Computed values

Calculations on a Zn atom (bonded to 4 O; 2.90 Å from the defect) at an O vacancy holding one H (charge -1; as H on metal; the missing O was bonded to 1 In, 1 Ga and 1 Zn; nearest metals Ga at 1.7 Å, Zn at 1.7 Å, In at 2.4 Å, Ga at 2.6 Å and In at 2.9 Å) in non-crystalline InGaZnO4 with r2SCAN meta-GGA (remark: such values missed their lab check; a learned potential made the glass; it may ionize in a larger cell; metals trap two of the electrons, and in HSE06 such forms are almost never as stable as charge +1) yield a C_Q(⁶⁷Zn) of 16.0 MHz and a η (EFG) of 0.34.

Calculations on an O atom (bonded to 3 In; 3.90 Å from the defect) at interstitial H (charge -1; as H on metal; nearest metals In at 1.8 Å, In at 2.1 Å, In at 3.1 Å, Ga at 3.3 Å and Ga at 3.3 Å) in amorphous oxide of In and Ga in the atomic ratio 1:1 with LAK on r²SCAN geometries (remark: such values missed their lab check; a learned potential made the glass; usually not the lowest form at this charge; includes a lasting rearrangement of the glass) yield an electric quadrupole coupling constant C_Q of the O-17 nucleus of 3.82 MHz.

With a mean-field microkinetic model on r²SCAN+rVV10//rev-vdW-DF2 (worse than guessing on published processes), we obtain for thermal ALD of HfSi on Si-terminated HfSi(210) (axes b < c < a) from HfCp2Cl2, then Si2H6 (doses: 10 Pa for 2 s then 100 Pa for 10 s, with 5 s purges) (remark: this model missed its lab check; the model has no sink for the precursor's carbon, so any that stays limits growth; no growth of HfSi, with solid SiC favoured; that may be false, as this functional puts deposition too far uphill) a net GPC (Hf, 400 °C) of 0.00 atoms/nm² and a net GPC (Si, 400 °C) of 0.00 atoms/nm².

Calculations on a Ga atom (bonded to 5 O at 1.83 to 2.29 Å) in In-Ga-Zn oxide (amorphous, 1:1:2 metal atomic ratio) (quenched, defect-free, sample ID 8) with LAK on r²SCAN geometries (remark: such values missed their lab check; a learned potential made the glass) yield a gallium-71 quadrupolar coupling C_Q of 17.3 MHz.

With r²SCAN ΔSCF, we obtain for a defect pair of a La-for-Al substitution and a Zr-for-Al substitution (La_Al–Zr_Al) in alpha-Al2O3 (R-3c) (charge +1, atom: O with 3 Al at 1.85 to 2.02 Å and 1 Zr at 2.01 Å, 2.0 Å from the defect) (remark: such values missed their lab check) an O 1s core-level shift relative to the perfect crystal of 0.40 eV, an O 1s BE shift due to initial-state effects, relative to the perfect lattice of 0.67 eV and a final-state contribution to the O 1s core-level shift relative to the perfect crystal of -0.27 eV.

With r²SCAN+rVV10, we obtain for the reaction Sn(CH3COO)3* + F* → Sn vacancy + SnF(CH3COO)3(g) at a top Sn atom (originally bonded to 6 F) on (001)-oriented SnF4 surface (A = 1.65 nm² per surface cell) (remark: not checked against measurements) a ΔE_des of the etch product of 3.98 eV.

With optB88-vdW//rev-vdW-DF2, we obtain for the reaction HfF4(g) + 1/2 H2(g) + NH3(g) → HfN(s) + 4 HF(g) (remark: this method missed its lab check, putting depositions too far uphill) an electronic contribution to the reaction energy of 3.75 eV, a ΔrG at 200 °C, pi = 1 bar for every gas of 2.91 eV, a ΔrG at 300 °C, pi = 1 bar for every gas of 2.74 eV and a ΔrG at 400 °C, pi = 1 bar for every gas of 2.57 eV.

Calculations on Cd on a lattice site (Cd_C) in cubic C (Fd-3m) (charge +1, spin 3/2, about Td symmetry, nucleus: Cd with 12 C at 1.92 to 2.58 Å, part of the defect, 1.92 Å from the atom with the most spin) with DD-PBE0 on HSE06 geometries yield a net spin within the atom's Voronoi cell of 0.304 electrons.

Calculations on diffusion of Zr-site Sn via Zr vacancies in rock-salt ZrN (Fm-3m) (path: the lowest for long-range travel) with RPBE (remark: not checked against measurements) yield an E_mig of 3.50 eV.

With rev-vdW-DF2, we obtain for SiH3 on Co/Si-terminated CoSi(100) in the presence of preadsorbed CO (3.4 × 10¹⁴ cm⁻²) (lateral cell area: 1.17 nm²) a nearest-neighbour Si_ads–Co_surf distance of 2.29 angstrom, a shortest Si(adsorbate)–Si(surface) bond length of 2.69 angstrom, a nearest-neighbour H_ads–Co_surf distance of 1.58 angstrom and a longest Si-H bond length in the adsorbate of 1.73 angstrom.

With r²SCAN+rVV10, we obtain for the reaction Se-Se + HCl → Se-Cl + H-Se of one molecule with one Se-Se bond in amorphous As2Se3 (lowest found in a search over such bonds) (remark: barely checked against measurements; a learned potential made the glass; probably about 0.2 eV too low, to judge by coupled cluster on molecules) a transition-state energy relative to the gas-phase molecule and pristine glass of 0.68 eV.

Calculations on the F–vacancy complex in hexagonal Re (P63/mmc) (fluorine uptake from HF with H2 evolution, at a site bordered by 3 Re, counting the cost of creating the vacancy) with r2SCAN meta-GGA (remark: not checked against measurements) yield a heat of solution without zero-point correction of 4.28 eV and an E_sol (with ZPE) of 4.23 eV.

Calculations on a vacant O site with 2 N occupying 2 adjacent O sites, near the amorphous SiO2/amorphous InGaZnO4 interface (3.3 Å from interface 1 on the amorphous InGaZnO4 side) with r2SCAN meta-GGA (remark: one site in one model; includes a wider rearrangement of the stack; a lower structure may be missing; an unsure charge correction; not checked against measurements) yield an E_pass (N2 and O2 molecular references, < 0 if exothermic) at EF = E_midgap of amorphous InGaZnO4 of 6.03 eV.

With rev-vdW-DF2, we obtain for HCOOH adsorbed on Ru(0001) precovered with 1.3 dmbd per nm² (1.59 nm² cell, dmbd: 2,3-dimethylbutadiene) a Bader net charge Q_ads of -0.11 e, an adsorption-induced work function change of -0.18 eV and an ω_max of the adsorbate (harmonic) of 2979 cm^-1.

With r²SCAN+rVV10, we obtain for the reaction Si-O + H2S → Si-SH + H-O of one molecule with one Si-O bond in a-SiOCN (11 at.% H, Si40O40N18C10H14 supercell) (at one 1.61 Å bond picked as typical, with the attacked Si bonded to 2 O, 1 N and 1 C, and the leaving O to 2 Si at an angle of 152° to the bond, at the transition state) (remark: the glass is a bond-switching model; the attacked bond doesn't fully break) an imaginary frequency ωi of the unstable mode in an otherwise rigid glass of 184 cm^-1, a separation between the Si under attack and the departing O of 1.80 angstrom, an interatomic distance from the attacked Si center to the S of the reacting molecule of 2.38 angstrom, a d(S_molecule–H_transferred) of 2.27 angstrom and a leaving O–transferred H separation of 1.01 angstrom.

Calculations on a C atom (bonded to 2 C and N) of intact adsorbed aniline on buckled-dimer Si0.5Ge0.5(100)p(2×2) surface without adsorbates (at a coverage of 0.82/nm²) with r²SCAN+rVV10 (remark: one random arrangement of the alloy) yield a bond length d(C-C) of 1.39 angstrom, a C-N bond distance of 1.46 angstrom and a height z (z = 0 at the top heavy atom of the adsorbate-free surface) of 2.0 angstrom.

With r²SCAN+rVV10, we obtain for the etch step (*N)SiF3 + HF(g) + HF(g) → *NH + HF(g) + SiF4(g) (HF breaking the last Si-N back bond, with a second HF as the proton's relay; once the site has reacted with 2 HF) on NH2/NH-terminated a-Si3N4 (4.3 NH2 nm⁻², 4.3 NH nm⁻²) (Si center with bond distances of 1.57, 1.58 and 1.59 Å to F and 1.68 Å to N before reaction, 1.68 Å bond cleaved, 1.16 nm² simulation cell) (remark: its edge-sharing tetrahedra may be unusually reactive; one patch of a glass that a learned potential made; one site of one small amorphous model; the reference surface relaxed to a lower form; the surface is metastable, as it has a lower form) a vacuum-referenced energy of the slab's highest occupied state after reaction and desorption of any volatile product of -4.67 eV, a lowest unoccupied energy level of the slab relative to vacuum after the reaction step and removal of any gaseous product of -0.76 eV and a Δμ⊥ per cell (outward positive, post-step minus pre-step surface, any gas product gone) of 0.28 e Å.

With HSEsol, we obtain for a defect pair of a Zn-for-Cu substitution and a Zn-for-Cu substitution (Zn_Cu–Zn_Cu) in cubic Cu2O (Pn-3m) (minimum-energy configuration at every charge state) (remark: not checked against measurements) a relaxation volume ΔV_rel of the 0 charge state of 4.4 Å³, a (dE_f/dε_∥)_min over orientations, (001) biaxial strain, tension positive, q = 0 of -39 meV/%, a biaxial strain coefficient of the defect formation energy ((001) plane, tensile positive), highest value over all orientations, charge state 0 of 6 meV/%, a strain sensitivity of the defect formation energy under [110] uniaxial tensile stress, signed minimum over orientations (q = 0) of -32 meV/% and a strain derivative of the defect formation energy for uniaxial stress along [110] (tensile strain positive), charge state 0, maximum over defect orientations of 8 meV/%.

With DD-PBE0 on HSE06 geometries, we obtain for a defect pair of a C-for-O substitution and a La-for-Hf substitution (C_O–La_Hf) in monoclinic HfO2 (P21/c) (charge -2, spin 1/2, on the O site with 4 Hf at a mean 2.20 Å, about C1 symmetry, nucleus: O with 2 Hf at 1.97 to 2.05 Å and 1 La at 2.27 Å, 4.43 Å from the atom with the most spin) a ¹⁷O isotropic hyperfine coupling constant of -10.2 MHz, an axial component of the ¹⁷O hyperfine tensor, (A∥ − A_iso)/2 of -2.15 MHz, a CQ(¹⁷O) of 1.61 MHz and a net spin within the atom's Voronoi cell of 0.013 electrons.

With r2SCAN meta-GGA, we obtain for an extra Cl atom in amorphous W36Si14N50 (in one cell, at the most stable site, with nearby atoms W 2.51, N 2.67, N 2.69, W 2.72, N 2.82 Å away, without zero-point energy) (remark: not checked against measurements; a cell of the glass isn't fully settled; a learned potential made the glass) an incorporation energy per atom at the most stable site (Cl2 gas reference) of -1.13 eV.

With HSE06 hybrid DFT, we obtain for a defect pair of a S-for-O substitution and interstitial Li (S_O–Li_i) in quartz (SiO2) (P3221) (spin-polarized, total moment 0 μB at charge state +1 and 1 μB at charge state 0) (remark: one charge is never the lowest (negative U); the pair isn't bound at some charges) an E(+/0) - E_VBM of 6.88 eV and an E_CBM - E(+/0) of 0.95 eV.

Calculations on Al(CH3)2F* dissociation into Al(CH3)F* and CH3* on the Al/Ru-terminated RuAl(110) surface with harmonic transition-state theory on RPBE//rev-vdW-DF2 yield a log₁₀ of the forward rate constant kf (s⁻¹) at 200 °C of 12.2, a log₁₀ of the forward rate constant kf (s⁻¹) at 300 °C of 12.2, a log₁₀ of the forward rate constant kf (s⁻¹) at 400 °C of 12.2, a common logarithm of the rate constant of the back reaction in s⁻¹ per site, at 300 °C and unit coverages of 11.7 and a log10 of the reactive sticking probability at 300 °C of -0.1.

Calculations on the aqueous SiF3-CH2Si(OH)3 + H2O reaction (Si–C cleavage, cluster model of SiC or SiCO) (+3 explicit H2O, pure H2O, associative) with PBE0-D3(BJ)/SMD//B3LYP-D4 (remark: this method missed its lab check; the change with temperature is unreliable) yield a log₁₀(k_TST/s⁻¹) per bond (pure H₂O, 80 °C) of -11.1 and a log₁₀(k_TST/s⁻¹) per bond (pure H₂O, 160 °C) of -8.3.

Calculations on Cr(C5H5)(CO)3H in the solid state (molecular crystal, space group P21/c, Z = 4 in the primitive cell) with r²SCAN-D4//rev-vdW-DF2 (remark: the same calculation in rev-vdW-DF2 missed its lab check on differences between like compounds) yield a static-lattice sublimation energy of 81.4 kJ/mol, a molar sublimation enthalpy Δ_subH_m(298 K) of 76.8 kJ/mol and a D4 dispersion contribution to the static sublimation energy of 46.2 kJ/mol.